Simulation summary

1T-PtSe2 (monolayer, free-standing), defect: Y adatom; r2SCAN+rVV10 + spin-orbit coupling (remark: the same atoms are lower as another defect; such values missed their lab check); transition level above valence band (+1/0) 0.20 eV; transition level below conduction band (+1/0) 1.19 eV; transition level relative to the vacuum level (+1/0) -5.55 eV; transition level above valence band (0/-1) 0.91 eV; transition level below conduction band (0/-1) 0.49 eV; transition level relative to the vacuum level (0/-1) -4.84 eV
hydroxylated α-Al2O3(1-102) (4.1 terminal OH/nm², 4.1 bridging OH/nm²), Al atom (in C2H6Al; bonded to 2 C, and to 2 O of the surface) of reacted AlMe3 (split into C2H6Al (on Al and O) and CH3 (on Al)), coverage 0.82 per nm²; HSE06 ΔSCF on r2SCAN+rVV10 geometries (remark: not checked against measurements; other products may be lower); core-level Al 2p3/2 binding-energy shift (relative to Al bonded to 3 C in gaseous AlMe3) -0.26 eV
Ti2AlC (space group P63/mmc), tin atom occupying a titanium lattice site; RPBE on r2SCAN geometries (remark: not checked against measurements); solution energy (against bulk Sn and bulk Ti) 3.44 eV
α-cristobalite SiO2(101) with 4.9 single silanols per nm², band of the Si-O stretch of OH bonded to Si and Zr (one mode per cell) at the reacting site before the step Zr-O-H* + HfCl4 → Zr-O-HfCl3* + HCl (earlier: ZrCl4 binds at O-H and loses Cl as HCl, then H2O replaces the grafted group's Cl with OH, releasing HCl (three times)), 1.6 nm² cell; PBEsol (remark: not checked against measurements; rough, from few k-points); infrared intensity (per cell, summed over both in-plane directions) 170 km/mol
*C2H6 → *C2H5 + *H over Ir(100); optB88-vdW//rev-vdW-DF2 (remark: not checked against measurements); reaction energy (each species adsorbed separately) -0.35 eV
rutile (TiO2), complex of a gallium atom occupying a titanium lattice site and interstitial hydrogen, charge -1, spin 1/2, about C1 symmetry, nucleus: O with 3 Ti at 1.86 to 2.04 Å, 2.04 Å from the atom with the most spin; PBEsol on HSE06 geometries; isotropic ¹⁷O hyperfine coupling a 3.72 MHz; axial ¹⁷O hyperfine coupling b (A∥ = a + 2b) -1.76 MHz; net spin on the atom (in its Voronoi cell) 0.011 electrons
Cl-substitutional P in freestanding ML BiOCl; HSE06 (remark: the same atoms are lower as another defect; such sites, shapes and spins missed their lab check); net spin moment (charge -1) 1 μB; distance from the P atom to its nearest neighbour, Bi (charge -1) 2.84 Å; Bader charge of the P atom (charge -1) -0.76 e; net spin moment (charge -2) 0.0 μB; distance from the P atom to its nearest neighbour, Bi (charge -2) 2.79 Å; Bader charge of the P atom (charge -2) -1.01 e
hexagonal SiC (4H, P6₃mc) with 1.3×10²¹ Tl atoms/cm³ occupying 2.78% of the C positions, periodic array of neutral dopants, site beside 4 Si (hexagonal), at the undoped r2SCAN lattice, site symmetry 3m, no spin-orbit coupling; LAK on r2SCAN geometries (remark: not checked against measurements; another form is close in energy, and other methods may prefer it); calculated change in the band gap on doping (between the host-like band edges) 0.143 eV